Calculated properties

Calculations on SrCu2In5 (C2/m) with PBEsol yield a ΔHf of -0.2 eV/atom.
With PET-MAD-S 1.6 (machine-learned potential), we obtain for In6GaN7 (No. 148) a ΔHf of 0.0 eV/atom.
Calculations on bismuth dioxide (No. 15) with r2SCAN+D3(BJ) yield a ΔHf of -1.1 eV/atom.
Calculations on LaYGa2Al2 (No. 164) with PET-MAD-S 1.6 (machine-learned potential) yield a ΔHf of -0.7 eV/atom.
With rVV10, we obtain for ThOHCl (No. 166) a ΔHf of -2.5 eV/atom.
Calculations on Ti6AlAs2 (P-62m) with r2SCAN+D3(BJ)-ATM+SOC yield a ΔHf of -0.7 eV/atom.
With optB86b-vdW, we obtain for Sc2AsSb (No. 123) (remark: doubtful: it includes the strain energy of another functional's geometry) a ΔHf of -1.1 eV/atom.
Calculations on HgSnSe (No. 156) with PBEsol yield a ΔHf of -0.2 eV/atom.
With PET-OMat-S (machine-learned potential), we obtain for Sc3AuAl2 (No. 123) a ΔHf of -0.6 eV/atom.
Calculations on SrNi2Ge (No. 166) with MS-B86bl (remark: doubtful: it includes the strain energy of another functional's geometry) yield a ΔHf of -0.4 eV/atom.
With MACE-MPA-0 (machine-learned potential), we obtain for CoPd (No. 166) a ΔHf of 0.1 eV/atom.
Calculations on Co4Pd3Ni3 (No. 156) with r²SCAN yield a ΔHf of 0.1 eV/atom.
With PET-OMat-S (machine-learned potential), we obtain for Pb4STe3 (No. 12) a ΔHf of -0.4 eV/atom.
Calculations on Ta3Cu2Al3 (No. 156) with r2SCAN+SOC (remark: doubtful: it includes the strain energy of another functional's geometry) yield a ΔHf of 0.0 eV/atom.
With r2SCAN+SOC, we obtain for Pd3Tl2SeS (No. 160) a ΔHf of -0.4 eV/atom.
With HSE06, we obtain for TaV2Ni (Ama2) (remark: doubtful: it includes the strain energy of another functional's geometry) a ΔHf of -0.1 eV/atom.